SnNbBa2O6 (#123), P = 12 GPa; rev-vdW-DF2; density of states at the Fermi level: 0.444 states/eV per atom
Hf2PbBaO6 (#123); PBEsol (remark: without LO-TO splitting); highest phonon wavenumber at q = 0 (without LO–TO splitting): 762 1/cm
ordered Ba0.5Sr0.5HfO3 (#123), +0.8% (001) biaxial strain; PBE; volume per atom: 14.6 Å³/atom
Al2Ga4Sb2PN3 (#6), under uniaxial strain of +1.6% in the [001] direction; PBEsol; volume per atom: 18.3 Å³/atom
SeMoO6 (#123), P = 2.5 GPa; PBEsol; volume per atom: 12.6 Å³/atom
ordered Ba0.5Sr0.5ZrO3 (#25), +1.5% (001) biaxial strain; PBE (remark: doubtful); reciprocal of the direction-averaged inverse hole effective mass: 1.477 m_0
SnGaB2 (#166), P = 7.5 GPa; PBE; volume per atom: 12.9 Å³/atom
MoSnS4 (#10); LDA (remark: doubtful: it includes the strain energy of another functional's geometry); heat of formation: -0.56 eV per atom